First-principles data

An interstitial platinum atom in alpha-gallium(III) nitride (total magnetization (μB): 1 for q = +1, 0 for q = 0) was studied in DD-r²SCAN (remark: from an extrapolated curve; such barriers missed their lab check, and real ones can be far lower), where its classical thermal barrier for hole capture from the 1D configuration-coordinate model, starting charge state 0 equals 0.51 eV.

B on Si's site next to a vacancy of Si in 4H-SiC (P63mc) (on the hexagonal site of Si and the hexagonal site of Si, net spin 2 μB at charge -1 and 3 μB at charge -2, in a metastable form at charge -1) was studied in HISS (remark: may be a broken-symmetry spin state; the spin is unsure; the pair isn't bound at some charges; such barriers missed their lab check, and real ones can be far lower), where its ΔE_b for electron capture, q = -1 (classical, from potential energy curves along the configuration coordinate) equals 1.64 eV and its Marcus electron-capture barrier, q = -1 equals 1.33 eV.

A substitutional manganese atom in diamond cubic silicon (total magnetization (μB): 3 for q = 0, 4 for q = -1) was studied in HSE06 hybrid DFT (remark: may be a broken-symmetry spin state; from an extrapolated curve; such barriers missed their lab check, and real ones can be far lower), where its ΔE_b for electron capture, q = 0 (classical, from potential energy curves along the configuration coordinate) equals 0.46 eV and its classical thermal barrier for hole capture from the 1D configuration-coordinate model, starting charge state -1 equals 0.65 eV.

A missing oxygen atom adjacent to antisite gallium on the zinc sublattice in IGZO (P2/m) (cation-ordered structure, O site coordinated by 3 In + 1 Zn (mean distance 2.12 Å), total magnetic moment 0 μB for q = +3 and 1 μB for q = +2) was studied in DD-r²SCAN (remark: one charge is never the lowest (negative U); the pair isn't bound at some charges; from an extrapolated curve; such barriers missed their lab check, and real ones can be far lower), where its ΔE_b for electron capture, q = +3 (classical, from potential energy curves along the configuration coordinate) equals 0.02 eV, its Marcus electron-capture barrier, q = +3 equals 0.00 eV and its Marcus-theory energy barrier to hole capture, initial charge +2 equals 1.15 eV.

Interstitial O in alpha-Al2O3 (R-3c) (net spin 1 μB at charge +1 and 0 μB at charge 0) was studied in HSE06 hybrid DFT (remark: the carrier changes its orbital on the way; from an extrapolated curve; such barriers missed their lab check, and real ones can be far lower), where its classical thermal barrier for hole capture from the 1D configuration-coordinate model, starting charge state 0 equals 0.03 eV.

Within HISS, an interstitial molybdenum atom in m-hafnia (total magnetization (μB): 1 for q = +1, 0 for q = 0) (remark: the spin is unsure; such barriers missed their lab check, and real ones can be far lower) is found to have a ΔE_b for electron capture, q = +1 (classical, from potential energy curves along the configuration coordinate) of 0.09 eV and a Marcus electron-capture barrier, q = +1 of 0.07 eV.

Within HSE06 hybrid DFT, a missing oxygen atom adjacent to substitutional sulfur on the oxygen site in alpha-quartz silicon dioxide (P3₂21) (total spin moment of 1 μB in the -1 charge state and 0 μB in the -2 charge state, with a metastable structure in the -1 charge state) (remark: the same atoms are lower as another defect; it has rearranged away from the named sites; one vibration describes it poorly; such barriers missed their lab check, and real ones can be far lower) is found to have a ΔE_b for electron capture, q = -1 (classical, from potential energy curves along the configuration coordinate) of 0.56 eV, a Marcus electron-capture barrier, q = -1 of 0.26 eV and a Marcus-theory energy barrier to hole capture, initial charge -2 of 1.78 eV.

Interstitial Ag in beta-Si3N4 (P63/m) (net spin 1 μB at charge 0 and 0 μB at charge -1) was studied in HISS (remark: such barriers missed their lab check, and real ones can be far lower), where its ΔE_b for electron capture, q = 0 (classical, from potential energy curves along the configuration coordinate) equals 0.06 eV and its Marcus electron-capture barrier, q = 0 equals 0.01 eV.

Within r2SCAN meta-GGA, Os on Ge's site in diamond-cubic Ge (Fd-3m) (net spin 0 μB at charge 0 and 1 μB at charge -1) (remark: one charge would lose its carrier to a band; depends on the cell's size; such barriers missed their lab check, and real ones can be far lower) is found to have a ΔE_b for electron capture, q = 0 (classical, from potential energy curves along the configuration coordinate) of 0.18 eV and a Marcus electron-capture barrier, q = 0 of 0.22 eV.